Simulation summary

tetragonal MnMoRu₂Ta₂ (I4mm, #107) by MACE-MPA-0 (machine-learned potential) => Debye temperature from elastic wave velocities 302.2 K
rhombohedral Al₄Au₃Ca₄Ge₄Pd (R3m, #160) by PET-MAD-S 1.6 (machine-learned potential) => Debye temperature from elastic wave velocities 274.6 K
monoclinic Hf₂N₂Ti (C2/m, #12) by r²SCAN => Debye temperature from elastic wave velocities 486.9 K
Pd4Co3CuO8 (R-3m) by CHGNet 0.3.0 (machine-learned potential) => Debye temperature from elastic wave velocities 284.9 K
orthorhombic Cu₂GaLa₂ (Immm, #71) by PBEsol => Debye temperature from elastic wave velocities 200.7 K
monoclinic Ca₂InLaS₃Se (Pm, #6) by r²SCAN => Debye temperature from elastic wave velocities 276.3 K
tetragonal CdCsLiSe₂ (I4̄m2, #119) by N12 => Debye temperature from elastic wave velocities 181.3 K
Mo4Mn5CrFe2 (C2/m) by PET-OMat-S (machine-learned potential) => Debye temperature from elastic wave velocities 455.3 K
TiV2Si6 (C222) by PBEsol => Debye temperature from elastic wave velocities 796.5 K
triclinic Hg₄Mg₂S₂SeTe₃ (P1, #1) by HSE06 => Debye temperature from elastic wave velocities 171.3 K
orthorhombic HfNb₂Sn₂Zr (Fmm2, #42) by r²SCAN => Debye temperature from elastic wave velocities 270.3 K
SrZnOTe (P63mc) by PBEsol => Debye temperature from elastic wave velocities 256.6 K
GaSi3C3N (Pm) by PET-OMAD-S (machine-learned potential) => Debye temperature from elastic wave velocities 936.2 K
monoclinic BaP₂Pd₈ (C2/m, #12) by PBEsol => Debye temperature from elastic wave velocities 297.2 K
orthorhombic Ni₂P₃V₄ (Amm2, #38) by r²SCAN => Debye temperature from elastic wave velocities 592.6 K
orthorhombic AlNi₂ (Pnma, #62) by HSE06 => Debye temperature from elastic wave velocities 460.9 K